normal spinel MgAl2O4, Zn dopant on a Mg site (ZnMg), substituted fraction x = 1/8
functional: DD-r2SCANH
calculated largest eigenvalue gap in the neighborhood of the Fermi level: 9.082 eV
calculated energy gap between occupied and unoccupied states: 9.082 eV

Ba3In2O5Se in P4/mmm, P dopant on a Se site (PSe), substituted fraction x = 1/4
functional: DFT-r2SCAN
remark: doubtful
largest on-site spin moment: 0.741 μB

Mn3Rh, (111) surface slab, ~8 Å thick, outermost Mn replaced by Ir
functional: rVV10
remark: doubtful
mean density of states in a window of roughly ±0.2 eV centred on EF: 1.230 states/eV per atom

Mn4RuCo3 in Pmmm, Ir dopant on a Ru site (IrRu), substituted fraction x = 1/4
functional: DFT-PBEsol
energy of substitution: -0.48 eV

Y2NiSi2 in C2/m, (010) surface, 8.3 Å film
functional: DFT-PBEsol
calculated bandgap energy: 0.00 eV

Sc7P3 in P63mc, neutral Sc self-interstitial (Sc_i), in the scandium-rich limit, using a cell of 40 atoms
functional: OFR2
remark: doubtful: it includes the strain energy of another functional's geometry
E_form: 3.59 eV

Ba2Pt6BGe in R-3m, O substituting for B, 1 in 4
functional: DFT-PBEsol
unit cell dimension a: 6.028 Å
c-axis length: 18.04 Å
average distance from the dopant site to its 6 nearest neighbors: 2.503 Å
relative change in volume per atom: -0.092 %

Ni3N in P6322, (11-20) surface, 11.4 Å film
functional: r2SCAN+rVV10
calculated bandgap energy: 0.00 eV

Pt10CdSbSi2 in I4/mmm
functional: HSEsol
mean atomic volume: 15.4 Å³/atom

chalcopyrite CdSiAs2, Be dopant on a Cd site (BeCd), substituted fraction x = 1/8
functional: DFT-HSE06
calculated largest eigenvalue gap in the neighborhood of the Fermi level: 1.634 eV
calculated energy gap between occupied and unoccupied states: 1.634 eV
measured: undoped CdSiAs2 (chalcopyrite, I-42d): band gap = 1.55 eV

Hf2CN in R3m, neutral Hf vacancy (VHf) (next to 3 C and 1 N), 28 atoms/cell
functional: OFR2
mean density of states in a window of roughly ±0.4 eV centred on EF: 0.234 states/eV per atom

RbZnI3 in C2/m
functional: r2SCAN+D3(BJ)+SOC
conduction-band effective mass: 0.39 m0

TaNb5 in F-43m
functional: DFT-r2SCAN
mean atomic volume: 18.6 Å³/atom

Rb2TeO2F4(1 1 0) surface in C2/m, film 20.7 angstroms in thickness
functional: DFT-HSE06
calculated direct band gap: 5.206 eV

CaSn2S5(0 1 0) surface in P-1, film 12.8 angstroms in thickness
functional: HISS
valence band maximum below the vacuum level: 7.12 eV

Ti3W in Cmcm
functional: WC
mean density of states in a window of roughly ±0.2 eV centred on EF: 1.556 states/eV per atom

NbWPd2Si2 in P21/m
functional: PBEsol+DMFT
maximum long-time d-shell magnetic moment in the paramagnetic phase: 0.111 μB
max. d-shell μ_inst: 1.733 μB
quasiparticle mass renormalisation: 1.052

Mg3Zn3S5Se in Cm, neutral Zn-on-Mg antisite (next to 4 S), 36-atom cell
functional: DFT-HSE06
avg. 1NN radial relaxation around the defect (+ outward, − inward): -0.072 Å
largest displacement of a host atom: 0.078 Å

W2TiMoTe8 in P3m1, neutral Te vacancy (VTe) (site 2 of 8), 36 atoms/cell
functional: rVV10
mean density of states in a window of roughly ±0.4 eV centred on EF: 0.430 states/eV per atom

NbW3S6Se2 in P3m1, neutral Nb vacancy (VNb), relative to the pure elements, supercell of 48 atoms
functional: optB88-vdW
remark: doubtful: it includes the strain energy of another functional's geometry
E_form: 5.25 eV

Ca2Ir2Al3 in C2/m, neutral Ca-on-Al antisite defect (CaAl) (next to 2 Al and 4 Ir), relative to the pure elements, supercell of 28 atoms
functional: DFT-PBEsol
E_form: 2.13 eV

LaZrSi in P4/nmm
functional: DFT-r2SCAN
unit cell dimension a: 4.330 Å
c-axis length: 8.038 Å

Li2SrO2 in P-3m1
functional: DFT-HSE06
calculated bandgap energy: 5.80 eV

Co2ZrSi2 in I4/mmm, Pd dopant on a Co site (PdCo), substituted fraction x = 1/10
functional: DFT-HSE06
mean density of states in a window of roughly ±0.4 eV centred on EF: 0.306 states/eV per atom

BiIn3Se6 in P21/m, Sn dopant on an In site (SnIn) (site 2 of 3), substituted fraction x = 1/12
functional: DFT-r2SCAN
remark: doubtful
net spin magnetisation per cell: 0.333 μB
largest on-site spin moment: 0.064 μB

InGaS2 in P63mc, atomically thin sheet, layer number N = 1
functional: r2SCAN+D3(BJ)
remark: doubtful
valence band maximum below the vacuum level: 6.79 eV

Ta2W2Ru in I4/mmm, Fe substituting for Ru, 1 in 5
functional: DFT-PBEsol
energy of substitution: 0.31 eV

Sr2CoPtO6 in I4/m
functional: DFT-HSE06
largest on-site spin moment: 2.316 μB

CoNiGe4 in Fmmm, Si dopant on a Ge site (SiGe), substituted fraction x = 1/16
functional: DFT-PBEsol
energy of substitution: -0.26 eV

Gd2CoAl4Ge2 in I4/mmm, (100) surface, 4.1 Å film
functional: HSE12s
electron work function: 3.74 eV

Pd4Ag5Sn3 in P3m1, Bi substituting for Sn (next to 6 Ag and 6 Sn), 1 in 12
functional: DFT-r2SCAN
mean density of states in a window of roughly ±0.4 eV centred on EF: 0.330 states/eV per atom

La6IrO12 in R-3
functional: DFT-HSE06
calculated largest eigenvalue gap in the neighborhood of the Fermi level: 2.636 eV
calculated energy gap between occupied and unoccupied states: 2.286 eV
largest on-site spin moment: 1.492 μB